DFT results

| crystal | symmetry | case | functional | remark | result |
|---|---|---|---|---|---|
| PtS | P42/m | holes | HSE06 + SOC | - | peak thermoelectric power factor per relaxation time at 300 K 36 ×10¹⁰ W/(m K² s); peak thermoelectric power factor per relaxation time at 600 K 64 ×10¹⁰ W/(m K² s); peak thermoelectric power factor per relaxation time at 900 K 77 ×10¹⁰ W/(m K² s) |
| hexagonal lanthanum oxysulfide | - | hole carriers | HSE06 + SOC | - | peak relaxation-time-normalized power factor at 300 K with S at least 100 μV K⁻¹ in absolute value 9.7 ×10¹⁰ W/(m K² s) |
| silver thiophosphate (Ag3PS4) | Pmn2_1 | n-type conduction | r2SCAN + SOC | - | peak relaxation-time-normalized power factor at 900 K with S at least 100 μV K⁻¹ in absolute value 9.8 ×10¹⁰ W/(m K² s) |
| lithium rubidium sulfate (RbLiSO4) | P2_1/c | n-type conduction | r2SCAN + SOC | - | peak thermoelectric power factor per relaxation time at 300 K 3.2 ×10¹⁰ W/(m K² s); peak thermoelectric power factor per relaxation time at 600 K 8.7 ×10¹⁰ W/(m K² s); peak thermoelectric power factor per relaxation time at 900 K 16 ×10¹⁰ W/(m K² s) |
| Zr2Ni2AlBi | I-42d | n-type conduction | r2SCAN + SOC | The undoped crystal's own electrons and holes change the coefficient by 10 μV/K or more up to 10¹⁸ per cm³ at 600 K and up to 10¹⁹ at 900 K, and the second set's often at heavier doping and lower temperature too. Those values hang on the gap, and on giving electrons and holes the same relaxation time. HSE06 gives these bands a gap of 0.68 eV | peak thermoelectric power factor per relaxation time at 300 K 14 ×10¹⁰ W/(m K² s); peak thermoelectric power factor per relaxation time at 600 K 34 ×10¹⁰ W/(m K² s); peak thermoelectric power factor per relaxation time at 900 K 59 ×10¹⁰ W/(m K² s) |
| Hf7TiO16 | P-1 | electrons | r2SCAN + SOC | The electrons are so heavy that they may hop rather than move in bands, which the calculation assumes | peak thermoelectric power factor per relaxation time at 300 K 0.81 ×10¹⁰ W/(m K² s); peak thermoelectric power factor per relaxation time at 600 K 0.60 ×10¹⁰ W/(m K² s); peak thermoelectric power factor per relaxation time at 900 K 0.54 ×10¹⁰ W/(m K² s) |
| AgMoO3F | P2_1/m | hole carriers | HSE06 + SOC | - | peak thermoelectric power factor per relaxation time at 300 K 35 ×10¹⁰ W/(m K² s); peak thermoelectric power factor per relaxation time at 600 K 53 ×10¹⁰ W/(m K² s); peak thermoelectric power factor per relaxation time at 900 K 53 ×10¹⁰ W/(m K² s) |
| Sr2Sb | I4/mmm | holes | r2SCAN + SOC | The undoped crystal's own electrons and holes change the coefficient by 10 μV/K or more up to 10²⁰ per cm³ at 300 K, up to 10²¹ at 600 K and up to 10²¹ at 900 K, and the second set's often at heavier doping and lower temperature too. Those values, of which some even have their sign reversed, hang on the overlap, and on giving electrons and holes the same relaxation time. r2SCAN can close a real gap. HSE06 gives these bands no gap | peak thermoelectric power factor per relaxation time at 300 K 2.7 ×10¹⁰ W/(m K² s); peak thermoelectric power factor per relaxation time at 600 K 1.2 ×10¹⁰ W/(m K² s); peak thermoelectric power factor per relaxation time at 900 K 0.45 ×10¹⁰ W/(m K² s) |